Computed values

| Compound | Symmetry | System | Functional | Remark | Result |
|---|---|---|---|---|---|
| B-niobium(V) oxide | - | cobalt-for-niobium substitution, using elemental reference phases for the atomic chemical potentials | rev-vdW-DF2 with HSE06 band edges | not checked against measurements | formation energy for E$_F$ in the middle of the band gap 8.06 eV; lowest-formation-energy charge state at midgap -2 e |
| ordered Hf$_{0.5}$Zr$_{0.5}$O$_2$ | P-1 | platinum-for-hafnium substitution, ordered alloy, elemental reference states for all atomic chemical potentials | HSE06 | a hybrid suits this metal reservoir poorly; not checked against measurements | formation energy for E$_F$ in the middle of the band gap 10.52 eV; lowest-formation-energy charge state at midgap 0.00 e; charge-state +2 formation energy (E$_F$ at the VB maximum) 9.65 eV; charge-state +1 formation energy (E$_F$ at the VB maximum) 9.68 eV; charge-state 0 formation energy (E$_F$ at the VB maximum) 10.52 eV; charge-state -2 formation energy (E$_F$ at the VB maximum) 16.41 eV |
| Al$_7$BN$_8$ | Cm | gadolinium-for-boron substitution, ordered alloy, elemental reference states for all atomic chemical potentials | rev-vdW-DF2 with HSE06 band edges | not converged with the cell's size; the guest's 4f shell is frozen; not checked against measurements | formation energy for E$_F$ in the middle of the band gap -1.27 eV; lowest-formation-energy charge state at midgap 0.00 e |
| anosovite-type tantalum(V) nitride | - | gold-for-tantalum substitution, 8f position, 6-fold N coordination at mean distance 2.09 Å, μ$_i$ set to the elemental phases | r2SCAN with HSE06 band edges | not checked against measurements | formation energy for E$_F$ in the middle of the band gap 9.43 eV; lowest-formation-energy charge state at midgap 0.00 e |
| c-boron arsenide | - | iodine-for-arsenic substitution, using elemental reference phases for the atomic chemical potentials | r2SCAN with HSE06 band edges | not checked against measurements | formation energy for E$_F$ in the middle of the band gap 5.76 eV; lowest-formation-energy charge state at midgap 1 e |
| Ga3AlP4 | P-43m | In on Al's site, an ordered alloy, with the pure elements as reservoirs | rev-vdW-DF2 with HSE06 band edges | not checked against measurements | formation energy for E$_F$ in the middle of the band gap 1.15 eV; lowest-formation-energy charge state at midgap 0.00 e |
| Zn4SeS3 | P-43m | Br on Se's site, an ordered alloy, with the pure elements as reservoirs | rev-vdW-DF2 with HSE06 band edges | not checked against measurements | formation energy for E$_F$ in the middle of the band gap 0.32 eV; lowest-formation-energy charge state at midgap 1 e |
| ordered Ga$_{0.5}$Al$_{0.5}$Sb | P-4m2 | indium-for-aluminum substitution, ordered alloy, elemental reference states for all atomic chemical potentials | r2SCAN+rVV10 with HSE06 band edges | not checked against measurements | formation energy for E$_F$ in the middle of the band gap 0.16 eV; lowest-formation-energy charge state at midgap 0.00 e |
| orthorhombic antimony triselenide | - | ruthenium interstitial, using elemental reference phases for the atomic chemical potentials | r2SCAN+rVV10 with HSE06 band edges | a lower state may be missing; not checked against measurements | formation energy for E$_F$ in the middle of the band gap 0.76 eV; lowest-formation-energy charge state at midgap 2 e |
| ordered In$_{0.25}$Al$_{0.75}$P | P-43m | antimony-for-aluminum substitution, ordered alloy, elemental reference states for all atomic chemical potentials | r2SCAN with HSE06 band edges | not checked against measurements | formation energy for E$_F$ in the middle of the band gap 3.08 eV; lowest-formation-energy charge state at midgap 1 e |
| YAl$_3$N$_4$ | Cm | selenium-for-nitrogen substitution, chemically ordered alloy, 2a site, 4 Al neighbors, mean bond length 2.02 Å, elemental reservoirs | HSE06 | not checked against measurements | formation energy for E$_F$ in the middle of the band gap -0.78 eV; lowest-formation-energy charge state at midgap 1 e; charge-state +1 formation energy (E$_F$ at the VB maximum) -2.65 eV |
| ordered GeSe$_{0.75}$S$_{0.25}$ | P-1 | bromine-for-selenium substitution, chemically ordered alloy, 2i position bonded to 3 germanium atoms at 2.56 Å on average, referenced to the pure elemental phases | r2SCAN+rVV10 with HSE06 band edges | not checked against measurements | formation energy for E$_F$ in the middle of the band gap 0.38 eV; lowest-formation-energy charge state at midgap 1 e |
| ordered Mg$_{0.5}$Zn$_{0.5}$Se | P-4m2 | scandium-for-zinc substitution, ordered alloy, elemental reference states for all atomic chemical potentials | HSE06 | a hybrid suits this metal reservoir poorly; not checked against measurements | formation energy for E$_F$ in the middle of the band gap -1.85 eV; lowest-formation-energy charge state at midgap 1 e; charge-state +1 formation energy (E$_F$ at the VB maximum) -3.32 eV; charge-state 0 formation energy (E$_F$ at the VB maximum) -0.53 eV |
| sphalerite (zinc sulphide) | - | iridium-for-zinc substitution, using elemental reference phases for the atomic chemical potentials | rev-vdW-DF2 with HSE06 band edges | not checked against measurements | formation energy for E$_F$ in the middle of the band gap 3.87 eV; lowest-formation-energy charge state at midgap 0.00 e |
| C-type scandia | - | cobalt-for-scandium substitution, site 8a, first shell 6 × O at 2.12 Å on average, μ$_i$ = μ$_i$(elemental) | r2SCAN with HSE06 band edges | not checked against measurements | formation energy for E$_F$ in the middle of the band gap 6.90 eV; lowest-formation-energy charge state at midgap -1 e |
| rhombohedral BTO | - | tungsten-for-barium substitution, using elemental reference phases for the atomic chemical potentials | rev-vdW-DF2 with HSE06 band edges | not checked against measurements | formation energy for E$_F$ in the middle of the band gap 3.43 eV; lowest-formation-energy charge state at midgap 4 e |